Nb2Zn3Al3 [Pmmm], spin-orbit: if heavy / phonons alone in r²SCAN, at 300 K / phonon-limited resistivity at 300 K in r2SCAN, with any correction for spin-orbit coupling 11.68 μΩ cm / mean free path of electrons at 300 K in r2SCAN, with any correction for spin-orbit coupling 15.6 nm
orthorhombic vanadium dioxide fluoride [Pbam] / r²SCAN+U / electronic permittivity 3.94 / lowest optical vibration 44 cm⁻¹ / highest vibration at Γ, with the longitudinal shift 1123 cm⁻¹ / largest principal refractive index 2.45 / largest principal Born charge of V 8.40 e
hexagonal tungsten(IV) sulfide [P6₃/mmc] / r²SCAN with independent particles and HSE06's gap / spread of the onset of absorption between polarisations 0.57 eV / electronic permittivity by independent particles 11.46 / limiting solar efficiency of a film 500 nm thick 6.4 % / absorption coefficient at 589 nm 0.00 per μm [observed: WS2 (3R, R3m): electronic permittivity 6.8 (along c, from reflectance at 0.83 um, at liquid-nitrogen temperature)]
tetragonal BiCu₂O₄ [I4̄] / r²SCAN+U / largest atomic moment 0.61 μB / magnetisation 0.00 T / lead of parallel spins over the best other order -13.7 meV per magnetic atom
monoclinic LiBe₂AlS₄ [Pc] / DD-r²SCANH / excess of the least direct gap over the band gap by DD-r2SCANH 0.09 eV
tetragonal CoNiBe₂ [P4/mmm] / DFT (r2SCAN) / density 6.58 g/cm³ / energy above competing phases 6 meV/atom / cohesive energy 4.59 eV/atom / states at Fermi level 0.42 per eV per atom
SrMgSn2O6 [R3] / DFT (r2SCAN) / bulk modulus 131 GPa
hexagonal Mg₂Cu₃Zn [P6₃/mmc] / DFT (PBEsol) / density 5.92 g/cm³ / energy above competing phases -2 meV/atom / states at Fermi level 0.36 per eV per atom